indium gallium zinc oxide (P2/m), W–Li defect pair (W_In–Li_Zn), Ga and Zn ordered in rows, charge 0, spin 1, on the In site with 6 O at a mean 2.19 Å, about C1 symmetry, nucleus: Ga with 5 O at 1.84 to 2.17 Å, 3.59 Å from the atom with the most spin | PBEsol on HSE06 geometries (remark: sensitive to the k-mesh; rough, as it's sensitive to the k-mesh; the isotropic part lacks core polarization) | Fermi contact term for ⁶⁹Ga: 7.51 MHz | ⁶⁹Ga anisotropic hyperfine parameter b (A∥ = a + 2b): 0.58 MHz
atomic P on the Cu(100) surface, 1.7 P atoms/nm², most stable site | RPBE on rescaled rev-vdW-DF2 geometries (remark: the same calculation in rev-vdW-DF2 missed its lab check on pure metals) | adsorption energy of P relative to gas-phase PH₃ − 3/2 H₂ (negative = exothermic): -0.71 eV
reaction Ir(hfac)(CO)2* + H* → Ir(CO)2* + Hhfac* on Ir(100), Hhfac: hexafluoroacetylacetone (enol), hfac: hexafluoroacetylacetonate | r²SCAN+rVV10//rev-vdW-DF2 (remark: the same calculation in rev-vdW-DF2 missed its lab check; the saddle is only one stage's, and another may be higher; the barrier may be too low, as DFT didn't follow the whole path; DFT didn't follow the whole path) | activation barrier with respect to the separately adsorbed reactants: 0.92 eV
unsupported (101) nanosheet comprising 6 cationic layers of t-ZrO₂ (P42/nmc), subsurface-doped with 1 Si for Zr per 91 Å² cell (second cation layer), 1×2, clean, cell for indices 3.6 × 3.6 × 5.2 Å | r²SCAN+rVV10 (remark: not checked against measurements) | average bond-vector change from doping in cation layer 1, counting from the doped side: 0.25 Å | average bond-vector change from doping in cation layer 2, counting from the doped side: 0.20 Å | average bond-vector change from doping in cation layer 3, counting from the doped side: 0.11 Å | average bond-vector change from doping in cation layer 4, counting from the doped side: 0.04 Å | average bond-vector change from doping in cation layer 5, counting from the doped side: 0.03 Å | average bond-vector change from doping in cation layer 6, counting from the doped side: 0.04 Å
(0001)-oriented α-Al₂O₃ with a hydroxylated surface (15.3 bridging OH sites/nm²), band of the Al-O stretch of O bonded to two Al and Hf (mixed with the Hf-O stretch of O bonded to two Al and Hf; one mode per cell) at the reacting site before the step O-H* + O-Hf(OH)3* → (O)2Hf(OH)2* + H2O (earlier: HfCl4 binds at O-H and loses Cl as HCl, then H2O replaces the grafted group's Cl with OH, releasing HCl (three times)), 1.4 nm² supercell | rev-vdW-DF2 (remark: such values missed their lab check in r2SCAN+rVV10) | harmonic frequency ω: 762 1/cm
carbon (Fd-3m), Al-vacancy complex (V_C–Al_C), total magnetic moment 1 μB for q = -2 and 0 μB for q = -3 | DD-r²SCAN (remark: an unsure charge correction; such values missed their lab check) | 0 K emission peak width (FWHM) for capture of a CBM electron by the -2 charge state: 0.18 eV | photoluminescence linewidth at 0 K for recombination of a valence-band hole with the defect in charge state -3: 0.18 eV
reaction Al(Me-amd)(C2H5)2* → Al(C2H5)2* + Me-amd* on Al/Cu-terminated η2-CuAl(001) (axes b < c < a), Me-amd: N,N'-dimethylacetamidinate | r²SCAN+rVV10//rev-vdW-DF2 (remark: this method puts whole depositions too far uphill) | surface reaction energy ΔE, each adsorbate in its own cell: -0.35 eV
a Si dangling bond (backed by two Si and one O) with Al in place of the Si near the interface of HfO2/SiO2 on Si(001), 0.5 Å into the Si from interface 4, the lower (001) face of Si against SiO2 | HSE06 (remark: one site in one model; this method missed its lab check) | 27Al isotropic hyperfine interaction at the main spin-bearing atom, charge state -1: 654.7 MHz